Simulation summary

Crystal & Space group & System & Theory & Remark & Result \\
\hline
a-InGaZnO$_{4}$ (low density, 5.24 g/cc) & - & O atom (neighbours Zn at 1.92 Å (which has 4 O), Zn at 1.97 Å (4 O), Zn at 2.13 Å (4 O), In at 2.17 Å (6 O)), pristine structure from quench run 5 & HSE06 ΔSCF on r2SCAN geometries & not checked against measurements; a learned potential made the glass & core-level O 1s binding-energy shift (relative to its element's mean in the defect-free film) -0.44 eV \\
otherwise clean Si(001)-2×1 at ε∥ = +1.5% & - & reaction GeH3* → GeH2* + H* (decomposition of an adsorbed fragment; the group's H moves to a surface Si atom that is three or more bonds from its site, and its Ge atom bonds to a surface Si atom that is two bonds from its site) at the two atoms of one dimer (Si-GeH3 and Si-H), 2.44 nm² supercell & r2SCAN+rVV10 & not checked against measurements & reaction energy -1.01 eV \\
free-standing ($\bar{1}$11) slab of monoclinic (P21/c) HfO$_{2}$ with 5 cation layers & - & under +1.5% biaxial strain, clean surfaces & r2SCAN+rVV10 & this method missed its lab check & change from the bulk in the spacing between cation layers 1 and 2 (counted from the surface, mean of both faces) 0.4 %; change from the bulk in the spacing between cation layers 2 and 3 (counted from the surface, mean of both faces) 0.0 % \\
MoH2Cp2 adsorbed on Mo(321) & - & - & RPBE//rev-vdW-DF2 & the same calculation in rev-vdW-DF2 missed its lab check & adsorption energy (negative if bound) -2.20 eV; formation energy (against Mo(s), CH4(g) and H2(g)) 10.92 eV \\
adsorbate-free Cu(111) surface & - & ordered monolayer of the amine C6H7N (R-NH2 → RNH2*, R = phenyl), packing density 4.55 molecules/nm², 2 per supercell & rev-vdW-DF2 & not checked against measurements; not every molecule is bonded to the surface & reaction energy per molecule (from the uncoated surface and the gas, negative if favourable) -0.84 eV; reaction energy per area (from the uncoated surface and the gas, negative if favourable) -3.8 eV/nm² \\
B2 AgMg & Pm$\bar{3}$m & r2SCAN-relaxed structure & r2SCAN + SOC & - & product ρλ of resistivity and mean free path (constant mean free path) 9.27 ×10⁻¹⁶ Ω m² \\
amorphous SiO2 & - & reaction Si-O + H2S → Si-SH + H-O of one molecule with one Si-O bond, at one 1.62 Å bond picked as typical, with the attacked Si bonded to 4 O, and the leaving O to 2 Si at an angle of 142° to the bond, in the product & r2SCAN+rVV10 & a learned potential made the glass & Bader charge of the attacked Si 3.10 e; Bader charge of the leaving O -1.46 e; Bader charge of the molecule's S -0.63 e; Bader charge of the transferred H 0.66 e \\
gaseous TiClBr & - & name: bromochlorotitanium & ωB97M-V//ωB97X-D3(BJ) & not checked against measurements; a ground state's spin is unsure; the ion may have a lower form & adiabatic electron affinity 1.32 eV; anion vertical detachment energy 1.50 eV \\
reaction Ru(EtCp)(dmpd)* + O* → Ru(dmpd)* + cyclo[C(CH2CH3)(O)CHCHCHCH]* on Ru(10-15) & - & dmpd: 2,4-dimethylpentadienyl & harmonic transition-state theory on rev-vdW-DF2 & this method missed its lab check on barriers; the saddle is only one stage's, and another may be higher; a lower path, on which other bonds change too, may exist; the barrier may be far too high, as the path may not begin at the reactant's lowest pose; DFT didn't follow the whole path & log10 of the forward rate constant in s⁻¹ (200 °C, per site at unit coverages) -16.0; log10 of the forward rate constant in s⁻¹ (300 °C, per site at unit coverages) -11.0; log10 of the forward rate constant in s⁻¹ (400 °C, per site at unit coverages) -7.5; log10 of the backward rate constant in s⁻¹ (300 °C, per site at unit coverages) -13.5 \\
hydroxylated MgO(111), with 13.1 bridging OH per nm² & - & band of the O-H stretch of weakly hydrogen-bonded OH bonded to three Mg (one mode per cell) at the reacting site after the step O-H* + MoO2Cl2 → O-MoO2Cl* + HCl, 0.9 nm² surface cell & rev-vdW-DF2 & such values missed their lab check in r2SCAN+rVV10; the product may have lower forms & harmonic wavenumber 3652 cm-1 \\
free pair of neutral tellurium and osmium atoms & - & lowest-energy electronic solution found, classical scattering integral over the repulsive part of the pair potential, energy as E$_{CM}$ & scalar-relativistic PBE0 & not checked against measurements & momentum-transfer cross section (at 100 eV) 5.69 Å²; momentum-transfer cross section (at 300 eV) 3.75 Å²; momentum-transfer cross section (at 1000 eV) 2.16 Å²; momentum-transfer cross section (at 3000 eV) 1.22 Å² \\
beta-Si$_{3}$N$_{4}$ & - & Si monovacancy (VSi), energetically preferred configuration in each charge state & r²SCAN & not checked against measurements & lowest principal value of the elastic dipole (positive if it expands the crystal) (charge -2, Fermi level at the valence band top) -9.7 eV; middle principal value of the elastic dipole (positive if it expands the crystal) (charge -2, Fermi level at the valence band top) 1.1 eV; highest principal value of the elastic dipole (positive if it expands the crystal) (charge -2, Fermi level at the valence band top) 4.8 eV \\
appearance of Cl⁺ from gaseous CClBrI under electron impact (co-products: CBrI + 2 e⁻) & - & - & r2SCAN-D4//ωB97X-D3(BJ) & not checked against measurements & thermochemical threshold energy at 0 K 16.19 eV \\
W(110)/a-Al$_{2}$O$_{3}$/W(110) stack with 6.2 extra O atoms per nm² & - & O atom (bonded to 1 Al at 1.74 Å and 3 W at 2.03 to 2.41 Å; 1.2 Å outside the electrode's outer plane) in a stack & LAK ΔSCF on r2SCAN geometries & atoms' shifts narrowly missed their lab check; one small model of the interface; the stack has a lower, rebuilt form; the oxide's binding energies are probably too high & core-level O 1s binding energy (from the Fermi level, calibrated to one measured line) 531.37 eV \\
free pair of neutral neon and aluminum atoms & - & lowest electronic state found, relative to the separated-atom limit & scalar-relativistic PBE0 & not checked against measurements & interaction energy (0.4 Å apart) 633.1 eV; interaction energy (0.45 Å apart) 465.3 eV; interaction energy (0.5 Å apart) 353.7 eV; interaction energy (0.6 Å apart) 225.2 eV; interaction energy (0.7 Å apart) 148.6 eV; interaction energy (0.8 Å apart) 88.05 eV \\
free pair of neutral aluminum and barium atoms & - & lowest-energy spin-unrestricted solution found & scalar-relativistic r2SCAN & - & expectation value of S² (0.6 Å apart) 3.76; expectation value of S² (0.7 Å apart) 3.76; expectation value of S² (0.8 Å apart) 8.76; expectation value of S² (0.9 Å apart) 8.76; expectation value of S² (1 Å apart) 8.75; expectation value of S² (1.1 Å apart) 3.79 \\